Simulation summary

Q: What does DFT (PBE) give for a (0001) slab of Fe<sub>2</sub>O<sub>3</sub> (space group R-3c) (8.9 Å thick film)?
A: The average nearest-neighbor distance is 1.888 Å and the film thickness measured between the outermost atomic centers is 7.896 Å.

Q: What does DFT (r2SCAN) give for a free-standing 2D crystal of Ge<sub>2</sub>SiH (Cl substitution at the outermost H sites)?
A: The VBM depth below vacuum is 6.04 eV.

Task: estimate the DFT (PBEsol) result for the (110) surface of TiCoCuAl (space group Pmm2) (4.4 Å film).
Answer: E<sub>vac</sub> − E<sub>F</sub> 4.60 eV

Task: estimate the r2SCAN+D4 result for a neutral missing O atom in antifluorite K<sub>2</sub>O (48-atom cell, K-rich growth conditions).
Answer: energy of formation 1.45 eV

Task: estimate the DFT (PBE) result for Al<sub>2</sub>FeCo<sub>3</sub> (space group P-3m1).
Answer: mean density of states in a window of roughly ±0.4 eV centred on E<sub>F</sub> 0.405 states/eV per atom, spin polarisation of the electronic states near the Fermi level 24.84 % and max. atomic spin moment m<sub>s</sub> 2.692 μ_B

Task: estimate the PET-MAD-S 1.6+D3(BJ) (machine-learned potential) result for CdZnSb3I (space group Cc) (remark: without LO-TO splitting).
Answer: maximum zone-center phonon frequency (no LO-TO splitting) 199 cm-1

Q: What does DFT (PBEsol) give for the (110) surface of zinc-blende GaP (space group F-43m) (9.6 Å film)?
A: The average nearest-neighbor distance is 2.338 Å, the film thickness measured between the outermost atomic centers is 8.104 Å and the shortest interatomic distance d<sub>min</sub> is 2.319 Å.

Task: estimate the DFT (r2SCAN) result for a (110) slab of Rb<sub>2</sub>SiF<sub>6</sub> (space group Fm-3m) (6.1 Å thick film).
Answer: VBM depth below vacuum 8.45 eV